First-principles data

With r2SCAN, we obtain for a 2D form of Se3 Zr1 (in-plane εxx = εyy = +2.4%) a calculated band gap of 1.12 eV.